DFT results

formula  space group  system  theory  remark  result
amorphous phase of In-Ga-Zn-O with 4:2:3 cation stoichiometry  -  In atom (bonded to 5 O at 2.05 to 2.25 Å), pristine structure from quench run 1  LAK on r2SCAN geometries  such values missed their lab check, which had only other elements; a learned potential made the glass  quadrupole coupling C_Q of ¹¹⁵In -216 MHz
hafnium oxide  Pca21  Ce replacing Hf  r2SCAN with HSE06 band edges  a further charge may be stable; not checked against measurements  highest stable charge 0.00 e
amorphous phase of In-Ga-Zn-O with 3:1:2 cation stoichiometry  -  O atom (bonded to 3 In and 1 Zn; 2.93 Å from the defect) at an O vacancy holding one H (charge -1; as H on metal; the missing O was bonded to 2 In and 2 Zn; nearest metals In at 1.3 Å, In at 1.7 Å, In at 2.8 Å, Zn at 3.8 Å and Ga at 3.8 Å)  LAK on r2SCAN geometries  such values missed their lab check; a learned potential made the glass; metals trap two of the electrons, and in HSE06 such forms are almost never as stable as charge +1  quadrupole coupling C_Q of ¹⁷O 0.97 MHz
Si30C10O55H30 model of organosilicate glass (SiCOH) with a methyl-to-silicon ratio of 1:3  -  reaction Si-O + HCl → Si-Cl + H-O of one molecule with one Si-O bond, local geometry of one site selected for a low transition state: Si–O 1.62 Å, Si–O–Si 122°, 4 O nearest neighbours at the attacked Si, 2 Si at the leaving O  r2SCAN+rVV10  barely checked against measurements; the glass is a bond-switching model; probably about 0.2 eV too low, to judge by coupled cluster on molecules  transition-state energy (relative to the free gas and the empty glass) 0.76 eV; activation barrier (from the molecule's lowest state beside the bond) 1.16 eV